Simulation summary

a regular C-C bond plus F near the SiO2-on-4H-SiC interface, polar faces, model 4 (1.1 Å deep in 4H-SiC, interface 1, Si-face (0001) 4H-SiC/SiO2) was studied in TASK (remark: one site in one model; the passivant doesn't stay bonded at the defect; the defect moves or rebonds away from this site; its depth differs with its charge; the same calculation in HSE06 missed its lab check), where its +1/-1 trap level above the valence band edge of 4H-SiC equals 0.88 eV.